Calculated properties

- PtS (P42/m), holes: r2SCAN+SOC (remark: The undoped crystal's own electrons and holes change the coefficient by 10 μV/K or more up to 10¹⁹ per cm³ at 600 K and up to 10²⁰ at 900 K, and the second set's often at heavier doping and lower temperature too. Those values, of which some even have their sign reversed, hang on the gap, and on giving electrons and holes the same relaxation time. r2SCAN usually makes a gap too narrow. HSE06 gives these bands a gap of 1.19 eV) absolute Seebeck coefficient S(T = 300 K) at doping level N = 1e+18 cm⁻³ 675 μV K⁻¹, absolute Seebeck coefficient S(T = 300 K) at doping level N = 1e+19 cm⁻³ 480 μV K⁻¹, absolute Seebeck coefficient S(T = 300 K) at doping level N = 1e+20 cm⁻³ 297 μV K⁻¹, absolute Seebeck coefficient S(T = 300 K) at doping level N = 1e+21 cm⁻³ 132 μV K⁻¹